Computed values

polar orthorhombic HfO2 (space group Pca21), Ti on the Hf site, charge -1, spin 1/2, about C1 symmetry, nucleus: O with 3 Hf at 2.09 to 2.20 Å and 1 Ti at 2.18 Å, 2.18 Å from the atom with the most spin
functional: r2SCAN on HSE06 geometries
remark: the electron may be partly the host's own
¹⁷O quadrupole coupling constant: -1.55 MHz
Voronoi atomic spin population ρ: 0.014 electrons